Calculated properties

We ran HSE06 on a copper atom occupying a zinc lattice site neighboring a lithium atom occupying a zinc lattice site in wurtzite zinc oxide [P6_3mc] (charge 0, spin 1, about Cs symmetry, nucleus: Zn with 4 O at 1.96 to 2.01 Å, 3.3 Å from the atom with the most spin, mean of 2 alike) (remark: the isotropic part lacks core polarization) and found that its smallest-magnitude principal value of the ⁶⁷Zn hyperfine tensor is -2.54 MHz, its ⁶⁷Zn HFC tensor eigenvalue of intermediate magnitude is -2.78 MHz and its ⁶⁷Zn A-tensor principal value (largest by magnitude) is -3.41 MHz.
When the reaction O(surface) + 1/2 S2(g) → S(surface) + 1/2 O2(g) on initially bare α-Al2O3(1-102), after replacing 1.6 O per nm² by S (1.22 nm² cell) is calculated with r2SCAN+rVV10 (remark: not checked against measurements), the avg. reaction energy, zero to current coverage is 2.32 eV.
When a free-standing (010) film of 6 cation layers cut from polar orthorhombic (Pca21) ZrO2 (polar axis c, 2×1 cell, bare, doped with 1 Ti for Zr per 54 Å² cell, dopants in the second cation layer) is calculated with r2SCAN+rVV10 (remark: not checked against measurements; the k-mesh can miss a band edge), the ionization potential (IP) at the face nearest the dopants is 7.81 eV, the IE (face away from the dopants) is 8.00 eV, the dopant-side electron affinity is 4.40 eV, the far-side electron affinity is 4.59 eV and the calculated Eg (counting any surface states) is 3.4 eV.
When a sulfur atom occupying an oxygen lattice site neighboring a silicon atom occupying a hafnium lattice site in monoclinic hafnium oxide [P2_1/c] (charge +1, spin 1/2, on the O site with 4 Hf at a mean 2.20 Å, about C1 symmetry, nucleus: S with 1 Si at 2.18 Å, 1 O at 2.35 Å and 3 Hf at 2.57 to 2.76 Å, part of the defect and with the most spin) is calculated with PBEsol on HSE06 geometries (remark: this charge is never the stable one; the isotropic part lacks core polarization), the A_iso(³³S) is 28.8 MHz and the ³³S axial hyperfine coupling constant b (where A∥ = a + 2b) is 47.4 MHz.
We ran binary-encounter-Bethe (BEB) theory on G0W0 levels//ωB97X-D3(BJ) on gaseous SnMe3(OiPr) (name: isopropoxotrimethyltin) (remark: this method missed its lab check) and found that its σ_max (total electron-impact ionization) is 24.6 Å².
When cyclic CCCH2CHCHCHCHCH adsorbed on the Rh(100) surface is calculated with rev-vdW-DF2, the d_min(C–Rh), adsorbate C to surface Rh is 2.04 angstrom and the longest intra-adsorbate C-C bond length is 1.53 angstrom.
When the reaction in which Br2 in water oxidizes the aluminum–antimony bond of the AlSb model cluster AlCl2(H2O)-SbH2 (3 further explicit waters, etchant at 1 mol/L, one-step oxidation) is calculated with ωB97M-V/SMD//B3LYP-D4 (remark: this method missed its lab check; includes the metal's uptake of water; the metal may hold too few waters), the Gibbs free energy of the reactant complex relative to the separated reactants at 25 °C is 0.2 kJ/mol and the Gibbs free energy of the product complex relative to the separated reactants at 25 °C is -347.7 kJ/mol.
When phosphorus on the indium site neighboring phosphorus on the indium site in zinc-blende indium phosphide [F-43m] (charge -2, C1 symmetry) is calculated with RPBE at r2SCAN's lattice (remark: further local modes may be missing), the mean distance from P to 3 P neighbours (for one of the defect's two P, 64-site cell, one k-point) is 2.196 Å and the mean distance from P to 2 P neighbours (for the other of the defect's two P, 64-site cell, one k-point) is 2.203 Å.